crystal, system, functional, remark, result
the reaction IrO3* → IrO2* + O* on Ir(100), -, RPBE//rev-vdW-DF2, this method puts whole depositions too far uphill, reaction energy (each species adsorbed separately) -1.07 eV
"AlN(000-1)-(2×2)-Al_ad, clean surface", "reaction NH2N(CH3)2(g) → NH2* + N(CH3)2* (dissociative adsorption; NH2 goes to the N rest atom and N(CH3)2 to the Al adatom) at an adatom and the nearest rest atom (bare Al and bare N), A = 1.00 nm² per surface cell", rev-vdW-DF2//r²SCAN+rVV10, not checked against measurements, adsorption energy before reaction (negative if bound) -2.25 eV
Al substituting for Si at the coincidence interface of tetragonal MoSi2(110) with bcc Ta(110), "substituting on the most open Si site, one solute atom per 1.06 nm², matched at 3:7 surface cells, rotated by 24.7°, Ta strained by 1.4% and -3.1%", r²SCAN, "not checked against measurements; an idealized interface, with no sites tried inside the Ta", segregation energy from a substitutional site in bulk MoSi2 (negative if bound) 0.21 eV
amorphous indium-gallium oxide (1:2 In:Ga), "O atom (bonded to 1 In and 2 Ga; to 1 In and 3 Ga without the defect; 2.21 Å from the defect) at an O vacancy (charge +2; the missing O was bonded to 1 In and 2 Ga; nearest metals Ga at 2.1 Å, Ga at 2.2 Å, In at 2.9 Å, In at 3.3 Å and Ga at 3.4 Å)", HSE06 on r²SCAN geometries, such values missed their lab check; a learned potential made the glass, quadrupole coupling C_Q of ¹⁷O -3.73 MHz
pristine (001) facet of C54-type TiSi2, "surface Ti atom (bonded to 8 Si, and to P of the adsorbate; level with the adsorbate-free surface's top heavy atom) beside reacted PCl3 (split into P (on Si and Ti) and 3 × Cl (on Ti)), at a coverage of 0.64/nm²", RPBE ΔSCF on r²SCAN+rVV10 geometries, "its lab check passed, but had no case like this; the thin slab distorts; the surface is metastable, as it has a lower form; its calibration, in a metal, may not carry over; other products may be lower", "core-level Ti 2p3/2 binding energy (from the Fermi level, calibrated to one measured line) 453.83 eV"
ALD surface step MoO2I2* + Si* → MoO2I* + SiI* on Mo(321) with 5.4 nm⁻² of preadsorbed Si, in-plane cell area 1.11 nm², harmonic transition-state theory on r²SCAN+rVV10//rev-vdW-DF2, "the same calculation in rev-vdW-DF2 missed its lab check on clean surfaces' barriers; it may split as it lands; may be too fast, as any rise to the separated fragments isn't counted", "log10 of the forward rate constant in s⁻¹ (200 °C, per site at unit coverages) 4.2; log10 of the forward rate constant in s⁻¹ (300 °C, per site at unit coverages) 5.7; log10 of the forward rate constant in s⁻¹ (400 °C, per site at unit coverages) 6.7"
near-interfacial V_Ge center in a GeO2-on-Ge(001) stack, "0.9 Å into the Ge from interface 1, at a site bonded to 2 Ge + 2 O", HSE, one site in one model; a metastable level; includes a wider rearrangement of the stack; the carrier is trapped on other atoms nearby; not converged with the cell's size; this method missed its lab check, vertical level above valence band of Ge (charge -2 to -1) -0.05 eV; relaxation energy after the vertical transition (charge -2 to -1) 0.39 eV; mass-weighted displacement ΔQ between the charge states (-1/-2) 4.9 amu^½ Å
"nickel interstitial in hydrogenated SiCN glass, 21 at.% hydrogen", "charge q = -1, E_F − E_VBM = E_g/2, mean of the per-cell minimum-energy sites", r²SCAN+rVV10 on r²SCAN geometries, not checked against measurements; the glass is a bond-switching model; the guest binds to a flaw of the glass in some cells; the glass settled further in some cells, solution energy (against bulk Ni) 0.60 eV; solution energy (against a free Ni atom) -4.25 eV
normal spinel MgAl2O4, Ag incorporated on the Al sublattice (AgAl), DD-RSH-CAM, this charge state isn't settled, "distance from the Ag atom to its nearest neighbour, O (charge +2) 1.95 Å; displacement of the Ag atom from the lattice site (charge +2) 0.00 Å; distance from the Ag atom to its nearest neighbour, O (charge +1) 1.97 Å; displacement of the Ag atom from the lattice site (charge +1) 0.00 Å; distance from the Ag atom to its nearest neighbour, O (charge 0) 2.10 Å; displacement of the Ag atom from the lattice site (charge 0) 0.00 Å"
gaseous ZnO, name: zinc monoxide, binary-encounter-Bethe (BEB) theory on Hartree-Fock orbitals with an ωB97M-V threshold, not checked against measurements; spin-contaminated, electron energy at the peak of the ionization cross section 90 eV
polar orthorhombic Hf0.25Zr0.75O2 (space group 29) with cation-site Y at 6.25% and compensating O vacancies on 1.56% of the O sublattice, "relaxed lattice parameters and positions (zero stress), one Zr23Hf7Y2O63 SQS, no configurational averaging", r²SCAN, not checked against measurements, mean optical permittivity 4.87
diamond (C), "pair made of Ge on a lattice site and interstitial C (Ge_C–C_i), charge +1, C1 but nearly Cs symmetry, local vibrational mode: the 3rd highest of 3 found about its light atoms, mostly of atoms other than the defect's C", PBEsol at r²SCAN's lattice, -, harmonic wavenumber 1471 cm-1